Simulation summary

When the band of the Si-C stretch of CH3 bonded to Si (one mode per cell) at the reacting site after the step SiH3CH3(g) → SiH2CH3* + H* (at the two atoms of one dimer (bare Si and bare Ge)) on pristine Si(001)(2×1) (2.4 nm² cell) is calculated with r²SCAN+rVV10 (remark: not checked against measurements; the product may have lower forms), the infrared intensity (per cell, field normal to the surface) is 12 km/mol. When the band of the Si-O stretch of OH bonded to Si (mixed with the bend of OH bonded to Si; motion of the slab's own bonds; the higher in wavenumber of 2 such; 3 modes per cell) at the reacting site after the step O-H* + HfCp2Me2 → O-Hf(C5H5)2Me* + CH4 on low-cristobalite SiO2(101) (single-silanol coverage: 4.9 nm⁻²) (1.6 nm² cell) is calculated with rev-vdW-DF2 (remark: not checked against measurements; the product may have lower forms), the infrared intensity (per cell, field normal to the surface) is 9.6 km/mol. When the band of the C-C stretch of CH bonded to two C and Ru (mixed with the bend of CH bonded to two C and Ru; the 3rd highest in wavenumber of 3 such; one mode per cell) at the reacting site before the step C5H5* → C5H4* + H* (earlier: Cp is adsorbed alone) on bare ruthenium (0001) substrate (1.0 nm² cell) is calculated with r²SCAN+rVV10 (remark: not checked against measurements), the infrared intensity (per cell, field normal to the surface) is 0.0 km/mol. We ran GGA-PBEsol on the band of the bend of OH bonded to Ga and Hf (mixed with the rock of CH3 bonded to C; the higher in wavenumber of 2 such; one mode per cell) at the reacting site after the step O-H* + GaEt3 → O-GaEt2* + C2H6 on hydroxylated m-HfO2(-111) surface (OH coverage: 2.3 nm⁻² terminal, 2.3 nm⁻² bridging) (1.3 nm² cell) (remark: not checked against measurements; the product may have lower forms; rough, from few k-points) and found that its infrared intensity (per cell, summed over both in-plane directions) is 9.2 km/mol. We ran GGA-PBEsol on the band of the symmetric Mo-C stretch of C bonded to Mo and O (one mode per cell) at the reacting site after the step Mo(CO)6 → Mo(CO)5* + CO* on bare W(110) (1.1 nm² cell) (remark: not checked against measurements; the product may have lower forms) and found that its infrared intensity (per cell, field normal to the surface) is 4.6 km/mol. We ran GGA-PBEsol on the band of the C-H stretch of CH3 bonded to N (the higher in wavenumber of 2 such; one mode per cell) at the reacting site after the step N-H* + Hf(NMe2)4 → N-Hf(NMe2)3* + HNMe2 on β-Si3N4(10-10) with 4.5 NH2 and 4.5 NH per nm² (1.3 nm² cell) (remark: not checked against measurements; the product may have lower forms; rough, from few k-points) and found that its infrared intensity (per cell, summed over both in-plane directions) is 0.4 km/mol. When the band of the O-H stretch of OH bonded to two Zn (one mode per cell) at the reacting site before the step O-H* + O-ZnEt* → (O)2Zn* + C2H6 (earlier: ZnEt2 binds at O-H and loses Et as C2H6) on a-InGaZnO4 (6.9 OH/nm²) (1.2 nm² cell) is calculated with rev-vdW-DF2 (remark: not checked against measurements; one small patch, and a learned potential made the glass), the infrared intensity (per cell, field normal to the surface) is 13 km/mol. We ran rev-vdW-DF2 on the band of the umbrella of CH3 bonded to C (2 modes per cell) at the reacting site before the step ZnEt* → Zn* + Et* (earlier: ZnEt2 dissociates at its bond to Et) on bare Ir(111) (1.0 nm² cell) (remark: not checked against measurements) and found that its infrared intensity (per cell, field normal to the surface) is 2.6 km/mol.